Al-doped 4H-SiC (P6₃mc, 3.0×10²¹ cm⁻³, 6.25% of Si sites substituted), periodically repeated neutral dopants, h site coordinated by 4 C, r2SCAN lattice constants of the pristine host, site symmetry 3m, no SOC
functional: LAK on r2SCAN geometries
remark: the same calculation in HSE06 missed its lab check; another form is close in energy, and other methods may prefer it; the mass is rough, as the band is strongly mixed
optical effective mass of the holes: 1.39 m_e
unscreened plasma energy: 1.73 eV

gas-phase reaction La(guan)3 → La(guan)2 + guan, guan: N,N'-diisopropyl-2-dimethylamidoguanidinato
functional: r2SCAN-D4//PBE0-D3(BJ)
remark: not checked against measurements; the functionals disagree widely
bond dissociation enthalpy at 298 K: 441.3 kJ/mol

bare Cu(111), reaction RuCp2 → C10H9Ru* + H* (by C-H scission; RuCp2 = bis(cyclopentadienyl)ruthenium), 0.88 nm² cell
functional: r2SCAN+rVV10
C-H distance at the transition state (a bond that the reaction breaks): 1.71 Å
lower bound on the transition state's imaginary frequency: 388 cm-1
zero-point correction to the transition-state energy (relative to the separated reactants): -0.17 eV

h-boron nitride, silicon interstitial
functional: DD-RSH-CAM
remark: a lower state may be missing; this method missed its lab check
highest stable charge: 4 e
lowest stable charge: -3 e

bixbyite diindium trioxide in Ia3̄, aluminum on the indium site next to the hydrogen interstitial, charge +1, on the In site with 6 O at 2.18 Å, atom: Al with 6 O at 1.90 to 2.05 Å, part of the defect
functional: PBEsol ΔSCF on r2SCAN geometries
remark: such values missed their lab check, which had only other elements
core-level Al 2p binding-energy shift (relative to Al on In's site at charge 0): 0.41 eV

free-standing (001) slab of tetragonal (P42/nmc) Hf₀.₅Zr₀.₅O₂ with 6 cation layers, indices in the a, b, c = 3.6, 3.6, 5.2 Å setting, Hf/Zr alternating plane by plane, after adsorption of 3 H₂O per side per 26 Å² cell
functional: r2SCAN+rVV10
remark: this method missed its lab check; the film left that phase as it relaxed, and what it became depends on the search
energy change from the bare film (per H2O taken up, negative if favorable): -1.261 eV

the gas-phase dissociation CF2=CH⁺ → C2HF + F⁺, parent molecule: 2,2-difluorovinyl radical
functional: ωB97M-V//ωB97X-D3(BJ)
remark: not checked against measurements; a ground state's spin is unsure
dissociation energy at 0 K: 10.05 eV

CuAl in C2/m, aluminum on the copper site, Cu(4i) site with d_NN = 2.49 Å (to Al), cell angle β = 125°
functional: RPBE + dilute-defect thermodynamics
remark: not checked against measurements
effective formation energy at low temperature (stoichiometric crystal): 0.50 eV

amorphous phase of In-Ga-Zn-O with 2:1:1 cation stoichiometry, H atom (of a hydroxyl; nearest O at 0.979 and 1.69 Å; its O has Zn at 1.91 Å (which has 4 O), Zn at 2.00 Å (3 O)) at interstitial H (charge -1; as a hydroxyl; nearest metals Zn at 2.5 Å, Zn at 2.6 Å, In at 2.6 Å, In at 2.8 Å and Ga at 2.8 Å)
functional: DFT-r2SCAN
remark: such values missed their lab check, which had only other elements; a learned potential made the glass; metals trap two of the electrons, and in HSE06 such forms are almost never as stable as charge +1; includes a lasting rearrangement of the glass
quadrupole coupling C_Q of ²H: 0.238 MHz
field-gradient asymmetry η: 0.08

gas-phase dissociative electron attachment e⁻ + SiMe2Br2 → SiMe2Br + Br⁻
functional: ωB97M-V//ωB97X-D3(BJ)
remark: not checked against measurements
thermochemical threshold energy at 0 K: 0.93 eV

aqueous reaction Si(NHSiH₃)(OH)₂-NHSiH₃ + HF₂⁻ (Si–N scission, SiN_x cluster model), microsolvated by 3 extra waters, 1 mol/L etchant, associative route, not the most favorable path found
functional: ωB97M-V/SMD//B3LYP-D4
remark: this method missed its lab check; ωB97M-V's Si-N barriers are far below those from measured etch rates
Gibbs energy barrier at 25 °C (largest rise from the reactants or any minimum reached first): 55.5 kJ/mol

NH₃ + Cl → NH₂ + HCl reaction with all species adsorbed on Mo(111)
functional: rev-vdW-DF2
remark: this method missed its lab check; freeing the products takes more than this barrier; a reactant or product has no intact minimum
activation barrier from the separately adsorbed reactants: 1.78 eV